Computed values

At the HSE06 + SOC level, holes in Rb2Al2Sb2O7 (P-3m1, trigonal) shows a maximum power factor divided by relaxation time at 300 K of 13 ×10¹⁰ W/(m K² s), a maximum power factor divided by relaxation time at 600 K of 16 ×10¹⁰ W/(m K² s) and a maximum power factor divided by relaxation time at 900 K of 19 ×10¹⁰ W/(m K² s). At the r²SCAN + SOC level, holes in open-framework Si (Si24) (Cmcm, orthorhombic) (remark: The undoped crystal's own electrons and holes change the coefficient by 10 μV/K or more up to 10¹⁹ per cm³ at 900 K, and the second set's often at heavier doping and lower temperature too. Those values hang on the gap, and on giving electrons and holes the same relaxation time. r2SCAN usually makes a gap too narrow. HSE06 gives these bands a gap of 1.03 eV) shows a maximum power factor divided by relaxation time at 300 K of 4.5 ×10¹⁰ W/(m K² s), a maximum power factor divided by relaxation time at 600 K of 12 ×10¹⁰ W/(m K² s) and a maximum power factor divided by relaxation time at 900 K of 20 ×10¹⁰ W/(m K² s). According to HSE06 + SOC, holes in BaGeN2 (Cmce, orthorhombic) has a maximum power factor divided by relaxation time at 300 K of 8.4 ×10¹⁰ W/(m K² s), a maximum power factor divided by relaxation time at 600 K of 32 ×10¹⁰ W/(m K² s) and a maximum power factor divided by relaxation time at 900 K of 51 ×10¹⁰ W/(m K² s). According to HSE06 + SOC, holes in C8H4O4Sn (C2, monoclinic) (remark: The holes are so heavy that they may hop rather than move in bands, which the calculation assumes) has a maximum power factor divided by relaxation time at 300 K of 9.6 ×10¹⁰ W/(m K² s), a maximum power factor divided by relaxation time at 600 K of 12 ×10¹⁰ W/(m K² s) and a maximum power factor divided by relaxation time at 900 K of 12 ×10¹⁰ W/(m K² s). At the HSE06 + SOC level, electrons in MgBeSn2P4 (I-4, tetragonal) shows a maximum power factor divided by relaxation time at 300 K with a Seebeck coefficient magnitude of at least 100 μV/K of 14 ×10¹⁰ W/(m K² s). According to HSE06 + SOC, electrons in D022 NbGa3 has a maximum power factor divided by relaxation time at 300 K of 0.45 ×10¹⁰ W/(m K² s), a maximum power factor divided by relaxation time at 600 K of 0.18 ×10¹⁰ W/(m K² s) and a maximum power factor divided by relaxation time at 900 K of 0.96 ×10¹⁰ W/(m K² s). At the HSE06 + SOC level, holes in delafossite CuInO2 shows a maximum power factor divided by relaxation time at 300 K of 36 ×10¹⁰ W/(m K² s), a maximum power factor divided by relaxation time at 600 K of 66 ×10¹⁰ W/(m K² s) and a maximum power factor divided by relaxation time at 900 K of 85 ×10¹⁰ W/(m K² s). According to r²SCAN + SOC, electrons in Ag2HgSiSeS3 (Cm, monoclinic) (remark: The undoped crystal's own electrons and holes change the coefficient by 10 μV/K or more up to 10¹⁸ per cm³ at 900 K, and the second set's often at heavier doping and lower temperature too. Those values hang on the gap, and on giving electrons and holes the same relaxation time. r2SCAN usually makes a gap too narrow. HSE06 gives these bands a gap of 1.33 eV) has a maximum power factor divided by relaxation time at 300 K with a Seebeck coefficient magnitude of at least 100 μV/K of 1.7 ×10¹⁰ W/(m K² s), a maximum power factor divided by relaxation time at 600 K with a Seebeck coefficient magnitude of at least 100 μV/K of 4.8 ×10¹⁰ W/(m K² s) and a maximum power factor divided by relaxation time at 900 K with a Seebeck coefficient magnitude of at least 100 μV/K of 21 ×10¹⁰ W/(m K² s). At the HSE06 + SOC level, electrons in CdAlCl4 (P-1, triclinic) shows a maximum power factor divided by relaxation time at 300 K of 3.4 ×10¹⁰ W/(m K² s), a maximum power factor divided by relaxation time at 600 K of 8.3 ×10¹⁰ W/(m K² s) and a maximum power factor divided by relaxation time at 900 K of 11 ×10¹⁰ W/(m K² s). According to r²SCAN + SOC, holes in Li6TeO6 (R-3) (remark: The holes are so heavy that they may hop rather than move in bands, which the calculation assumes) has a maximum power factor divided by relaxation time at 300 K of 27 ×10¹⁰ W/(m K² s), a maximum power factor divided by relaxation time at 600 K of 28 ×10¹⁰ W/(m K² s) and a maximum power factor divided by relaxation time at 900 K of 27 ×10¹⁰ W/(m K² s). According to r²SCAN + SOC, electrons in AgScMo2O8 (P-3m1, trigonal) has a maximum power factor divided by relaxation time at 300 K of 21 ×10¹⁰ W/(m K² s), a maximum power factor divided by relaxation time at 600 K of 40 ×10¹⁰ W/(m K² s) and a maximum power factor divided by relaxation time at 900 K of 45 ×10¹⁰ W/(m K² s). At the HSE06 + SOC level, electrons in RhAsS4 (C2/m, monoclinic) shows a maximum power factor divided by relaxation time at 300 K with a Seebeck coefficient magnitude of at least 100 μV/K of 14 ×10¹⁰ W/(m K² s). At the HSE06 + SOC level, holes in SrCuSb (P6_3/mmc, hexagonal) shows a maximum power factor divided by relaxation time at 300 K with a Seebeck coefficient magnitude of at least 100 μV/K of 1.9 ×10¹⁰ W/(m K² s), a maximum power factor divided by relaxation time at 600 K with a Seebeck coefficient magnitude of at least 100 μV/K of 5.1 ×10¹⁰ W/(m K² s) and a maximum power factor divided by relaxation time at 900 K with a Seebeck coefficient magnitude of at least 100 μV/K of 15 ×10¹⁰ W/(m K² s). At the r²SCAN + SOC level, holes in Mg3PN (P4/mbm, tetragonal) shows a maximum power factor divided by relaxation time at 600 K with a Seebeck coefficient magnitude of at least 100 μV/K of 18 ×10¹⁰ W/(m K² s). According to HSE06 + SOC, holes in SrAgAsO4 (Cmcm, orthorhombic) has a maximum power factor divided by relaxation time at 300 K of 21 ×10¹⁰ W/(m K² s), a maximum power factor divided by relaxation time at 600 K of 47 ×10¹⁰ W/(m K² s) and a maximum power factor divided by relaxation time at 900 K of 62 ×10¹⁰ W/(m K² s). At the HSE06 + SOC level, electrons in Ruddlesden–Popper Cs2SnI2Cl2 shows a maximum power factor divided by relaxation time at 600 K with a Seebeck coefficient magnitude of at least 100 μV/K of 12 ×10¹⁰ W/(m K² s) and a maximum power factor divided by relaxation time at 900 K with a Seebeck coefficient magnitude of at least 100 μV/K of 30 ×10¹⁰ W/(m K² s). At the r²SCAN + SOC level, electrons in Ba2HfSnO6 (Fm-3m, cubic) shows a maximum power factor divided by relaxation time at 300 K of 9.2 ×10¹⁰ W/(m K² s), a maximum power factor divided by relaxation time at 600 K of 28 ×10¹⁰ W/(m K² s) and a maximum power factor divided by relaxation time at 900 K of 49 ×10¹⁰ W/(m K² s). At the HSE06 + SOC level, holes in Ca2ZnSbN (P4/mmm, tetragonal) shows a maximum power factor divided by relaxation time at 300 K of 2.7 ×10¹⁰ W/(m K² s), a maximum power factor divided by relaxation time at 600 K of 8.6 ×10¹⁰ W/(m K² s) and a maximum power factor divided by relaxation time at 900 K of 15 ×10¹⁰ W/(m K² s). At the HSE06 + SOC level, holes in La3GaO6 (Cmc2_1, orthorhombic) shows a maximum power factor divided by relaxation time at 300 K of 8.8 ×10¹⁰ W/(m K² s), a maximum power factor divided by relaxation time at 600 K of 12 ×10¹⁰ W/(m K² s) and a maximum power factor divided by relaxation time at 900 K of 13 ×10¹⁰ W/(m K² s). According to HSE06 + SOC, electrons in ZnBeTe2 (Pmn2_1, orthorhombic) has a maximum power factor divided by relaxation time at 300 K of 12 ×10¹⁰ W/(m K² s), a maximum power factor divided by relaxation time at 600 K of 46 ×10¹⁰ W/(m K² s) and a maximum power factor divided by relaxation time at 900 K of 92 ×10¹⁰ W/(m K² s). At the r²SCAN + SOC level, holes in alpha-Zn3V2O8 shows a maximum power factor divided by relaxation time at 300 K of 8.8 ×10¹⁰ W/(m K² s), a maximum power factor divided by relaxation time at 600 K of 21 ×10¹⁰ W/(m K² s) and a maximum power factor divided by relaxation time at 900 K of 27 ×10¹⁰ W/(m K² s). According to HSE06 + SOC, electrons in SrGa2Sb2O7 (R32, rhombohedral) has a maximum power factor divided by relaxation time at 300 K of 15 ×10¹⁰ W/(m K² s), a maximum power factor divided by relaxation time at 600 K of 28 ×10¹⁰ W/(m K² s) and a maximum power factor divided by relaxation time at 900 K of 38 ×10¹⁰ W/(m K² s). According to HSE06 + SOC, electrons in MgZr4O9 (C2/m, monoclinic) has a maximum power factor divided by relaxation time at 300 K of 4.3 ×10¹⁰ W/(m K² s), a maximum power factor divided by relaxation time at 600 K of 6.7 ×10¹⁰ W/(m K² s) and a maximum power factor divided by relaxation time at 900 K of 7.9 ×10¹⁰ W/(m K² s). At the r²SCAN + SOC level, electrons in Ge3(PO4)F3 (P1, triclinic) shows a maximum power factor divided by relaxation time at 300 K of 14 ×10¹⁰ W/(m K² s), a maximum power factor divided by relaxation time at 600 K of 26 ×10¹⁰ W/(m K² s) and a maximum power factor divided by relaxation time at 900 K of 30 ×10¹⁰ W/(m K² s). At the HSE06 + SOC level, holes in CdCl2 (R-3m, rhombohedral) shows a maximum power factor divided by relaxation time at 300 K of 62 ×10¹⁰ W/(m K² s), a maximum power factor divided by relaxation time at 600 K of 94 ×10¹⁰ W/(m K² s) and a maximum power factor divided by relaxation time at 900 K of 100 ×10¹⁰ W/(m K² s). According to HSE06 + SOC, holes in Ba3In2O5Se (P4/mmm, tetragonal) has a maximum power factor divided by relaxation time at 300 K with a Seebeck coefficient magnitude of at least 100 μV/K of 4.5 ×10¹⁰ W/(m K² s). According to HSE06 + SOC, holes in KHSeO3 (P-1, triclinic) has a maximum power factor divided by relaxation time at 300 K of 12 ×10¹⁰ W/(m K² s), a maximum power factor divided by relaxation time at 600 K of 17 ×10¹⁰ W/(m K² s) and a maximum power factor divided by relaxation time at 900 K of 17 ×10¹⁰ W/(m K² s). According to r²SCAN + SOC, electrons in Sc2HfS5 (Cmcm, orthorhombic) has a maximum power factor divided by relaxation time at 300 K of 9.5 ×10¹⁰ W/(m K² s), a maximum power factor divided by relaxation time at 600 K of 25 ×10¹⁰ W/(m K² s) and a maximum power factor divided by relaxation time at 900 K of 36 ×10¹⁰ W/(m K² s). At the r²SCAN + SOC level, holes in BaGaGeH (P3m1, trigonal) (remark: The undoped crystal's own electrons and holes change the coefficient by 10 μV/K or more up to 10¹⁸ per cm³ at 600 K and up to 10¹⁹ at 900 K, and the second set's often at heavier doping and lower temperature too. Those values, of which some even have their sign reversed, hang on the gap, and on giving electrons and holes the same relaxation time. r2SCAN usually makes a gap too narrow. HSE06 gives these bands a gap of 0.81 eV) shows a maximum power factor divided by relaxation time at 300 K of 8.4 ×10¹⁰ W/(m K² s), a maximum power factor divided by relaxation time at 600 K of 35 ×10¹⁰ W/(m K² s) and a maximum power factor divided by relaxation time at 900 K of 68 ×10¹⁰ W/(m K² s). According to HSE06 + SOC, electrons in KCdSb (P4/nmm) has a maximum power factor divided by relaxation time at 300 K of 5.9 ×10¹⁰ W/(m K² s), a maximum power factor divided by relaxation time at 600 K of 12 ×10¹⁰ W/(m K² s) and a maximum power factor divided by relaxation time at 900 K of 15 ×10¹⁰ W/(m K² s). At the r²SCAN + SOC level, holes in Hg2GeSiAs4 (I-4, tetragonal) (remark: The undoped crystal's own electrons and holes change the coefficient by 10 μV/K or more up to 10¹⁹ per cm³ at 300 K, up to 10¹⁹ at 600 K and up to 10²⁰ at 900 K, and the second set's often at heavier doping and lower temperature too. Those values, of which some even have their sign reversed, hang on the gap, and on giving electrons and holes the same relaxation time. r2SCAN usually makes a gap too narrow) shows a maximum power factor divided by relaxation time at 300 K of 7.7 ×10¹⁰ W/(m K² s), a maximum power factor divided by relaxation time at 600 K of 27 ×10¹⁰ W/(m K² s) and a maximum power factor divided by relaxation time at 900 K of 49 ×10¹⁰ W/(m K² s). According to r²SCAN + SOC, holes in YCuSeS (P3m1, trigonal) has a maximum power factor divided by relaxation time at 300 K of 9.6 ×10¹⁰ W/(m K² s), a maximum power factor divided by relaxation time at 600 K of 32 ×10¹⁰ W/(m K² s) and a maximum power factor divided by relaxation time at 900 K of 58 ×10¹⁰ W/(m K² s).